Simulation summary

HSE gives Al on Ge's site next to Al on Ge's site in alpha-quartz GeO2 (space group P3121) (charge -1, spin 1/2, about C1 symmetry, nucleus: Ge with 4 O at 1.70 to 1.75 Å, 4.35 Å from the atom with the most spin) an e²qQ/h of ⁷³Ge of 28.3 MHz, a nuclear quadrupole coupling asymmetry η of 0.13 and a site spin magnetisation (Voronoi-cell integration) of 0.000 electrons.
r²SCAN+rVV10 gives the reaction 1/2 H2(g) → H(surface) on initially bare Au(100), after adsorbing 11.9 H per nm² (1.34 nm² cell) (remark: this method missed its lab check) a mean reaction energy between zero coverage and this coverage of 0.05 eV and a coverage-averaged reaction energy, 8.9 nm⁻² → this coverage of 0.13 eV.